First-principles data

compound	system	method	remark	electron-impact ionization rate constant (Maxwellian EEDF, T_e = 2 eV) [m³/s]	electron-impact ionization rate constant (Maxwellian EEDF, T_e = 3 eV) [m³/s]	electron-impact ionization rate constant (Maxwellian EEDF, T_e = 5 eV) [m³/s]	electron-impact ionization rate constant (Maxwellian EEDF, T_e = 10 eV) [m³/s]
gaseous HCOOMe	name: methyl formate	binary-encounter-Bethe (BEB) theory on Hartree-Fock orbitals with an ωB97M-V threshold	not checked against measurements	6.4e-17	6.8e-16	5.8e-15	3.8e-14
gaseous GaHEt	name: ethylhydridogallium	binary-encounter-Bethe (BEB) theory on Hartree-Fock orbitals with an ωB97M-V threshold	not checked against measurements	6.1e-16	3.3e-15	1.7e-14	7.4e-14
gaseous SiMeCl2	name: dichloro(methyl)silicon	binary-encounter-Bethe (BEB) theory on Hartree-Fock orbitals with an ωB97M-V threshold	not checked against measurements	3.3e-16	2.5e-15	1.6e-14	8.4e-14
gaseous Co(MeCp)	name: (methylcyclopentadienyl)cobalt	binary-encounter-Bethe (BEB) theory on Hartree-Fock orbitals with an ωB97M-V threshold	not checked against measurements; Hartree-Fock's electronic state may differ from DFT's	1.2e-15	6e-15	2.8e-14	1.2e-13
gaseous BH2I	name: iodoborane	binary-encounter-Bethe (BEB) theory on Hartree-Fock orbitals with an ωB97M-V threshold	not checked against measurements	3.4e-16	2.5e-15	1.5e-14	6.7e-14
gaseous Co(MeCp)(CO)	name: carbonyl(methylcyclopentadienyl)cobalt	binary-encounter-Bethe (BEB) theory on Hartree-Fock orbitals with an ωB97M-V threshold	not checked against measurements; Hartree-Fock's electronic state may differ from DFT's	7.2e-16	4.4e-15	2.4e-14	1.2e-13
gaseous SiMe3(NHSiMe3)	name: hexamethyldisilazane (HMDS)	binary-encounter-Bethe (BEB) theory on Hartree-Fock orbitals with an ωB97M-V threshold	not checked against measurements	4.9e-16	4.3e-15	3e-14	1.7e-13
gaseous VF4	name: vanadium tetrafluoride	binary-encounter-Bethe (BEB) theory on Hartree-Fock orbitals with an ωB97M-V threshold	not checked against measurements; its ionization threshold is unsure; Hartree-Fock's electronic state may differ from DFT's; a structure keeps a stray imaginary mode	1.3e-17	1.8e-16	2.2e-15	2.1e-14
gaseous TeCl(SH)	name: chloro(sulfanyl)tellurium	binary-encounter-Bethe (BEB) theory on Hartree-Fock orbitals with an ωB97M-V threshold	not checked against measurements	5.6e-16	3.9e-15	2.2e-14	9.9e-14
gaseous MoCpH2	name: (cyclopentadienyl)dihydridomolybdenum	binary-encounter-Bethe (BEB) theory on Hartree-Fock orbitals with an ωB97M-V threshold	not checked against measurements; Hartree-Fock's electronic state may differ from DFT's	7.2e-16	4.8e-15	2.7e-14	1.2e-13
gaseous RhHF2	name: difluorohydridorhodium	binary-encounter-Bethe (BEB) theory on Hartree-Fock orbitals with an ωB97M-V threshold	not checked against measurements; Hartree-Fock's electronic state may differ from DFT's	3.4e-17	4.3e-16	4.2e-15	3e-14
gaseous NBr2	name: nitrogen dibromide	binary-encounter-Bethe (BEB) theory on Hartree-Fock orbitals with an ωB97M-V threshold	not checked against measurements	2.7e-16	2.2e-15	1.4e-14	7e-14
gaseous Se(OEt)2	name: diethoxoselenium	binary-encounter-Bethe (BEB) theory on Hartree-Fock orbitals with an ωB97M-V threshold	not checked against measurements	4.7e-16	3.3e-15	2.1e-14	1.1e-13
gaseous SiF2	name: silicon difluoride	binary-encounter-Bethe (BEB) theory on Hartree-Fock orbitals with an ωB97M-V threshold	not checked against measurements	6.3e-17	5.7e-16	4.1e-15	2.4e-14
gaseous PMe	name: methylphosphorus	binary-encounter-Bethe (BEB) theory on Hartree-Fock orbitals with an ωB97M-V threshold	not checked against measurements	4e-16	2.5e-15	1.3e-14	5.8e-14
gaseous W(CO)2(PH3)	name: dicarbonyl(phosphine)tungsten	binary-encounter-Bethe (BEB) theory on Hartree-Fock orbitals with an ωB97M-V threshold	not checked against measurements; Hartree-Fock's electronic state may differ from DFT's	1.9e-15	9.1e-15	3.8e-14	1.5e-13
gaseous Ga(SiCl3)Cl2	name: dichloro(trichlorosilyl)gallium	binary-encounter-Bethe (BEB) theory on Hartree-Fock orbitals with an ωB97M-V threshold	not checked against measurements	2.5e-16	2.7e-15	2.2e-14	1.3e-13
gaseous InH3(NH3)	name: amminetrihydridoindium	binary-encounter-Bethe (BEB) theory on Hartree-Fock orbitals with an ωB97M-V threshold	not checked against measurements	4e-16	2.8e-15	1.5e-14	6.8e-14
gaseous Ge(NMe2)2	name: bis(dimethylamido)germanium	binary-encounter-Bethe (BEB) theory on Hartree-Fock orbitals with an ωB97M-V threshold	not checked against measurements	8.6e-16	5.3e-15	2.9e-14	1.4e-13
gaseous Sn(acac)	name: (acetylacetonato)tin	binary-encounter-Bethe (BEB) theory on Hartree-Fock orbitals with an ωB97M-V threshold	not checked against measurements	2.2e-15	8.9e-15	3.6e-14	1.4e-13
gaseous MnCl(CO)4	name: tetracarbonylchloromanganese	binary-encounter-Bethe (BEB) theory on Hartree-Fock orbitals with an ωB97M-V threshold	not checked against measurements; its ionization threshold is unsure; Hartree-Fock's electronic state may differ from DFT's	2.9e-16	2.2e-15	1.5e-14	8.6e-14
gaseous InH2(NMe2)	name: (dimethylamido)dihydridoindium	binary-encounter-Bethe (BEB) theory on Hartree-Fock orbitals with an ωB97M-V threshold	not checked against measurements	5.7e-16	3.5e-15	1.9e-14	9.2e-14
gaseous [GaBr3]2	name: gallium tribromide dimer	binary-encounter-Bethe (BEB) theory on Hartree-Fock orbitals with an ωB97M-V threshold	not checked against measurements	5.4e-16	5.2e-15	3.7e-14	1.9e-13
gaseous MgH(OMe)	name: hydrido(methoxo)magnesium	binary-encounter-Bethe (BEB) theory on Hartree-Fock orbitals with an ωB97M-V threshold	not checked against measurements	4.7e-16	3.2e-15	1.7e-14	7.2e-14
gaseous NbCl5	name: niobium pentachloride	binary-encounter-Bethe (BEB) theory on Hartree-Fock orbitals with an ωB97M-V threshold	not checked against measurements; Hartree-Fock's electronic state may differ from DFT's	2.3e-16	2.5e-15	2e-14	1.2e-13
gaseous GeCl4(NHMe2)	name: tetrachloro(dimethylamine)germanium	binary-encounter-Bethe (BEB) theory on Hartree-Fock orbitals with an ωB97M-V threshold	not checked against measurements	3.7e-16	3.6e-15	2.7e-14	1.5e-13
gaseous BrO2	name: bromine dioxide	binary-encounter-Bethe (BEB) theory on Hartree-Fock orbitals with an ωB97M-V threshold	not checked against measurements; its ionization threshold is unsure	5.6e-17	5.8e-16	4.8e-15	3e-14
gaseous AsH(tBu)	name: (tert-butyl)hydridoarsenic	binary-encounter-Bethe (BEB) theory on Hartree-Fock orbitals with an ωB97M-V threshold	not checked against measurements	5.5e-16	3.8e-15	2.2e-14	1.1e-13
gaseous MoH2Cl4	name: tetrachlorodihydridomolybdenum	binary-encounter-Bethe (BEB) theory on Hartree-Fock orbitals with an ωB97M-V threshold	not checked against measurements; Hartree-Fock's electronic state may differ from DFT's	2.4e-16	2.5e-15	1.9e-14	1.1e-13
gaseous RuI2(CO)	name: carbonyldiiodoruthenium	binary-encounter-Bethe (BEB) theory on Hartree-Fock orbitals with an ωB97M-V threshold	not checked against measurements; Hartree-Fock's electronic state may differ from DFT's	7.7e-16	5.6e-15	3.1e-14	1.4e-13
gaseous YOF	name: fluorooxoyttrium	binary-encounter-Bethe (BEB) theory on Hartree-Fock orbitals with an ωB97M-V threshold	not checked against measurements; Hartree-Fock's electronic state may differ from DFT's	4.7e-16	2.9e-15	1.5e-14	6.2e-14
gaseous SnEtCl2	name: dichloro(ethyl)tin	binary-encounter-Bethe (BEB) theory on Hartree-Fock orbitals with an ωB97M-V threshold	not checked against measurements	4e-16	3.2e-15	2.1e-14	1.1e-13